Computed values

Q: What does r2SCAN on r2SCAN+rVV10 geometries give for a surface W atom (bonded to H and 10 W, and to C of the adsorbate; level with the adsorbate-free surface's top heavy atom; one of 2 alike) beside the adsorbed product of the step NMe2* → MeN=CH2* + H* (earlier: NMe2 is adsorbed alone) on pristine tungsten (110) substrate (adsorbed at an areal density of 0.88/nm²) (remark: the product may have lower forms)?
A: The Bader charge of W (ground state) is 0.15 e, the Bader charge of W (with the core hole, counting its charge) is -0.43 e and the range of the initial-state W 4f7/2 shifts over the like atoms (highest less lowest) is 0.13 eV.

Task: estimate the binary-encounter-Bethe (BEB) theory on G0W0 levels//ωB97X-D3(BJ) result for gaseous SrBr (name: strontium monobromide) (remark: not checked against measurements).
Answer: electron-impact ionization rate coefficient (Maxwellian electrons, kT = 2 eV) 3.2e-15 m³/s, electron-impact ionization rate coefficient (Maxwellian electrons, kT = 3 eV) 1.3e-14 m³/s, electron-impact ionization rate coefficient (Maxwellian electrons, kT = 5 eV) 4.3e-14 m³/s and electron-impact ionization rate coefficient (Maxwellian electrons, kT = 10 eV) 1.3e-13 m³/s

Task: estimate the optB88-vdW//rev-vdW-DF2 result for ZrCpCl3 adsorbed on Al-terminated D023-ZrAl3(110) (remark: the same calculation in rev-vdW-DF2 missed its lab check on binding energies).
Answer: harmonic free energy of adsorption at 10 Pa (200 °C) -0.20 eV, harmonic free energy of adsorption at 10 Pa (300 °C) 0.09 eV and harmonic free energy of adsorption at 10 Pa (400 °C) 0.38 eV

Q: What does LAK ΔSCF on r2SCAN geometries give for an O atom (neighbours Ga at 1.89 Å (which has 5 O), Zn at 2.07 Å (4 O), In at 2.13 Å (5 O); 2.5 Å from the defect) at interstitial H (charge -1; as H on metal; nearest metals In at 1.8 Å, Ga at 1.9 Å, Zn at 2.5 Å, Zn at 3.2 Å and In at 3.3 Å) in amorphous phase of In-Ga-Zn-O with 2:1:3 cation stoichiometry (remark: not checked against measurements; a learned potential made the glass; usually not the lowest form at this charge; includes a lasting rearrangement of the glass; without the cell's charged background, about 0.2 eV higher per unit of positive charge)?
A: The core-level O 1s binding-energy shift (relative to its element's mean in the defect-free film) is -0.80 eV.

Q: What does harmonic transition-state theory on RPBE//rev-vdW-DF2 give for the reaction Ir(cod)* + O* → Ir(cyclo[CH2CH2CHCHCH2CHCHCH])* + OH* on Ir(100) (cod: 1,5-cyclooctadiene)?
A: The log10 of the forward rate constant in s⁻¹ (200 °C, per site at unit coverages) is 0.7, the log10 of the forward rate constant in s⁻¹ (300 °C, per site at unit coverages) is 2.9, the log10 of the forward rate constant in s⁻¹ (400 °C, per site at unit coverages) is 4.4 and the log10 of the backward rate constant in s⁻¹ (300 °C, per site at unit coverages) is 3.1.

Q: What does r2SCAN+rVV10 give for the etch step (*N)3SiF + Cl(g) → (*N)2SiClF + *N• (Cl• breaking the Si-N back bond, from the Si side) on a-Si3N4 (4.3 F nm⁻², 4.3 NH nm⁻²) (Si centre, initial bonds to F/N/N/N of 1.58/1.73/1.77/1.80 Å, 1.80 Å bond ruptured, surface supercell of 1.16 nm²) (remark: this method missed its lab check on barriers; a barrierless path may exist; a lower path may exist; for an etchant aimed at that atom, though a free one may go elsewhere; its edge-sharing tetrahedra may be unusually reactive; one patch of a glass that a learned potential made; one site of one small amorphous model; semilocal DFT tends to lower or remove radicals' barriers; the surface is metastable, as it has a lower form)?
A: The activation barrier (from the adsorbed state) is 0.48 eV and the reverse barrier is 1.34 eV.

Task: estimate the PBEsol on HSE06 geometries result for the C_{O}-Lu_{Hf} complex in monoclinic HfO2 (P2_1/c) (charge 0, spin 1/2, on the O site with 3 Hf at a mean 2.08 Å, about C1 symmetry, nucleus: O with 1 C at 1.47 Å and 3 Hf at 2.21 to 2.22 Å, 1.47 Å from the atom with the most spin).
Answer: isotropic ¹⁷O hyperfine coupling a -4.70 MHz, axial ¹⁷O hyperfine coupling b (A∥ = a + 2b) -11.5 MHz, quadrupole coupling eQVzz/h of ¹⁷O -6.95 MHz and net spin on the atom (in its Voronoi cell) 0.072 electrons

Q: What does HSE06 give for Zn_{Ga} in β-Ga2O3 (C2/m) (Ga site with O coordination number 4 and average bond distance 1.84 Å, supercell moment 2 μB for charge +1, 1 μB for charge 0, metastable atomic arrangement for charge 0) (remark: the carrier changes its orbital on the way; from an extrapolated curve; such barriers missed their lab check, and real ones can be far lower)?
A: The classical capture barrier from the configuration-coordinate curves (electron capture at charge +1) is 0.87 eV and the Marcus capture barrier (electron capture at charge +1) is 1.19 eV.

Task: estimate the LAK on r2SCAN geometries result for a Zn atom (neighbours O at 1.79, 1.84 and 1.98 Å; nearest metal Zn at 2.79 Å; 2.36 Å from the defect) at an O vacancy (charge +2; the missing O was bonded to 4 Zn; nearest metals Zn at 2.4 Å, Zn at 2.5 Å, Zn at 2.7 Å, Zn at 2.8 Å and Zn at 3.2 Å) in amorphous Ga-Zn oxide (Ga:Zn = 1:2) (remark: such values missed their lab check; a learned potential made the glass).
Answer: quadrupole coupling C_Q of ⁶⁷Zn 55.5 MHz and field-gradient asymmetry η 0.74

Q: What does DD-PBE0 on HSE06 geometries give for Cl on O's site next to Y on Al's site in alpha-Al2O3 (R-3c) (charge +2, spin 1/2, about C1 symmetry, nucleus: O with 4 Al at 1.87 to 2.01 Å, 2.47 Å from the atom with the most spin) (remark: the sign means little, as η is near 1)?
A: The quadrupole coupling eQVzz/h of ¹⁷O is -1.28 MHz.

Task: estimate the r2SCAN on r2SCAN+rVV10 geometries result for a C atom (in C6H16HfN2; bonded to 3 H and C; 2.7 Å above the adsorbate-free surface's top heavy atom) of the adsorbed product of the step O-H* + O-Hf(NEtMe)3* → (O)2Hf(NEtMe)2* + HNEtMe (earlier: Hf(NEtMe)4 binds at O-H and loses NEtMe as HNEtMe) on a-InGaZnO4 with OH coverage of 6.9 nm⁻² (adsorbed at an areal density of 0.86/nm²) (remark: one small patch, and a learned potential made the glass; the surface is metastable, as it has a lower form; the product may have lower forms).
Answer: Bader charge of C (ground state) -0.03 e, Bader charge of C (with the core hole, counting its charge) -1.10 e and adsorbate's gain of Bader electrons with the core hole (which overstates the charge transfer) 0.16

Task: estimate the r2SCAN+rVV10 result for the reaction O-SbCl2* + H → O-SbCl* + HCl (ligand's removal by a hydrogen atom; following O-H* + SbCl3 → O-SbCl2* + HCl; the grafted Sb is bonded to one O of the surface) on α-cristobalite SiO2(101) with 4.9 single silanols per nm² (1.63 nm² cell).
Answer: H-Cl distance at the transition state (a bond that the reaction forms) 1.79 Å, Sb-Cl distance at the transition state (a bond that the reaction breaks) 2.52 Å and lower bound on the transition state's imaginary frequency 415 cm-1

Q: What does r2SCAN give for the Mg_{Al}-N_{O} complex in rhombohedral perovskite LaAlO3 (charge +4, C1 symmetry, local vibrational mode: the 3rd highest of 4 found about its light atoms, mostly of atoms other than the defect's N and Mg) (remark: its lab check passed, but had no case like this)?
A: The isotope shift of the harmonic wavenumber (¹⁵N in place of ¹⁴N at the defect's N) is -2.8 cm-1.

Q: What does rev-vdW-DF2 give for an ordered monolayer of the carboxylic acid C7H6O2 (R-COOH → RCOO* + ½ H2, R = phenyl) on pristine (0001) facet of Ti (coverage 4.49 molecules nm⁻², 2 per surface cell) (remark: not checked against measurements; r2SCAN+rVV10's magnetism here may be an artefact; a carboxylate has bent over, and binds through its carbon too; without spin, though the layer may be magnetic)?
A: The reaction energy per molecule (from the uncoated surface and the gas, negative if favourable) is -5.19 eV and the reaction energy per area (from the uncoated surface and the gas, negative if favourable) is -23.3 eV/nm².

Q: What does r2SCAN+rVV10 give for ZrCl4 on the fluorinated MgO(111) surface (bridging F, 13.1 per nm²) (not dissociated, surface concentration 1.09E14 cm-2)?
A: The deformation energy of the surface is 0.01 eV, the deformation energy of the adsorbate is 0.00 eV, the interaction energy of the deformed adsorbate and surface is -0.39 eV, the nonlocal dispersion term of the adsorption energy is -0.29 eV, the zero-point energy change on adsorption is 0.01 eV and the highest harmonic wavenumber of the adsorbate is 425 cm-1.

Task: estimate the r2SCAN+rVV10 result for a C atom (in C11H19O2Ti; bonded to 3 H and O) of the adsorbed product of the step O-Ti(C5Me5)(OMe)2* + H2O → O-Ti(C5Me5)(OH)(OMe)* + MeOH (earlier: Ti(C5Me5)(OMe)3 binds at O-H and loses OMe as MeOH) on hydroxylated anatase TiO2(001), with 4.7 terminal OH per nm² (coverage 0.78 per nm²) (remark: the real surface's full reconstruction is left out; the product may have lower forms).
Answer: bond length C-H 1.09 Å, bond length C-O 1.40 Å and height above the adsorbate-free surface's top heavy atom 2.1 Å